Computed values

| formula | space group | case | method | remark | refractive index at 589 nm, if that lies below the direct gap | birefringence at 589 nm, if that lies below the direct gap |
|---|---|---|---|---|---|---|
| HfK2S3 | C2/m, monoclinic | gap: HSE06, wavelength: 589, thickness: 500 | r²SCAN with independent particles and HSE06's gap, at 589 nm | - | 2.35 | 0.108 |
| B-type dysprosium(III) oxide | - | gap: HSE06, wavelength: 589, thickness: 500 | PBE with independent particles and HSE06's gap, at 589 nm | 4f levels left out | 2.04 | 0.042 |
| CdMgK2Br6 | Pmn2_1, orthorhombic | gap: G0W0, wavelength: 589, thickness: 500 | r²SCAN with independent particles and G0W0's gap, at 589 nm | - | 1.76 | 0.005 |
| Ca3P3N7 | P2/c, monoclinic | gap: G0W0, wavelength: 589, thickness: 500 | r²SCAN with independent particles and G0W0's gap, at 589 nm | - | 2.02 | 0.051 |
| PrLuO3 | Cmcm | gap: HSE06, wavelength: 589, thickness: 500 | PBE with independent particles and HSE06's gap, at 589 nm | 4f levels left out | 2.16 | 0.101 |
| PtC2O2Cl2 | Cmcm | gap: HSE06, wavelength: 589, thickness: 500 | r²SCAN+D4 with independent particles and HSE06's gap, at 589 nm | - | 1.83 | 0.256 |
| BaLuF5 | P4/nbm | gap: HSE06, wavelength: 589, thickness: 500 | r²SCAN with independent particles and HSE06's gap, at 589 nm | - | 1.60 | 0.018 |
| Li3FeNbO5 | Cm | gap: HSE06, wavelength: 589, thickness: 500 | r²SCAN+U with independent particles and HSE06's gap, at 589 nm | - | 2.20 | 0.144 |